DFT results

According to HSE06 (relaxed in HSE06), low-density a-InGaZnO4 containing one V_O, ρ = 4.75 g cm⁻³ (168-atom model no. 4, EF = E_CBM, chemical potential from ½O2) (remark: a learned potential made the glass; not checked against measurements; corrected for the glass's own relaxation) has a defect formation energy at the lowest-energy site, q = 0 of 2.37 eV.